Calculated properties

compound; symmetry; system; method; result
ordered Sb2Se1.5S1.5; Pmc21, #26; Al_i center; the study of a defect (r²SCAN+rVV10, against HSE06's band edges); "defect formation enthalpy at mid-gap EF under the growth conditions most favourable to the defect 0.96 eV; formation energy of the interstitial with the Fermi level at midgap, referenced to the pure element -1.45 eV"
CuGaTeSe; I212121, #24; As_Te center; the study of a defect (r²SCAN+rVV10, against HSE06's band edges); defect formation enthalpy at mid-gap EF under the growth conditions most favourable to the defect 0.19 eV
ordered In0.5Al0.5N; Pmc21, #26; F_i center; the study of a defect (r²SCAN, against HSE06's band edges); "defect formation enthalpy at mid-gap EF under the growth conditions most favourable to the defect 3.05 eV; formation energy of the interstitial with the Fermi level at midgap, referenced to the pure element -1.09 eV"
Cd2SnSiP4; I-4, #82; Al_Si center; the study of a defect (r²SCAN, against HSE06's band edges); "defect formation enthalpy at mid-gap EF under the growth conditions most favourable to the defect 0.20 eV; mid-gap defect formation energy minimised over sites and allowed chemical potentials 0.20 eV"
Ba3TaAs3O; Pnma, #62; Hf_Ta center; the study of a defect (r²SCAN+rVV10, against HSE06's band edges); "defect formation enthalpy at mid-gap EF under the growth conditions most favourable to the defect 0.18 eV; mid-gap defect formation energy minimised over sites and allowed chemical potentials 0.18 eV"
InS; Pnnm; Ti on In's site; the study of a defect (r²SCAN, against HSE06's band edges); defect formation enthalpy at mid-gap EF under the growth conditions most favourable to the defect 1.76 eV
BaCa2O3; P-3m1, #164; Na_Ca center; the study of a defect (r²SCAN, against HSE06's band edges, with one trapped carrier's self-interaction removed); defect formation enthalpy at mid-gap EF under the growth conditions most favourable to the defect -0.32 eV
ordered Bi2Se0.5S2.5; C2/m, #12; Cu_i center; the study of a defect (r²SCAN+rVV10, against HSE06's band edges); "defect formation enthalpy at mid-gap EF under the growth conditions most favourable to the defect -0.84 eV; formation energy of the interstitial with the Fermi level at midgap, referenced to the pure element -0.84 eV"
Ba4In2Te2Se5; P4/mbm, #127; Rb_Ba center; the study of a defect (r²SCAN+rVV10, against HSE06's band edges, with one trapped carrier's self-interaction removed); defect formation enthalpy at mid-gap EF under the growth conditions most favourable to the defect -0.09 eV
Bi3SbTe6; R-3m, #166; N_i center; the study of a defect (r²SCAN+rVV10, against HSE06's band edges); "defect formation enthalpy at mid-gap EF under the growth conditions most favourable to the defect 3.41 eV; formation energy of the interstitial with the Fermi level at midgap, referenced to the pure element 2.38 eV"
GaAl2P3; Cc; Zn on Al's site; the study of a defect (r²SCAN, against HSE06's band edges); "defect formation enthalpy at mid-gap EF under the growth conditions most favourable to the defect 0.21 eV; mid-gap defect formation energy minimised over sites and allowed chemical potentials 0.21 eV"
LaBiO4; C2/c, #15; Se_i center; the study of a defect (r²SCAN, against HSE06's band edges); "defect formation enthalpy at mid-gap EF under the growth conditions most favourable to the defect 2.53 eV; formation energy of the interstitial with the Fermi level at midgap, referenced to the pure element -1.38 eV"